First-principles data

At the r2SCAN+rVV10 level, orthorhombic PdK2As2 (Cmcm, #63) shows a net moment of 0.00 μB per atom.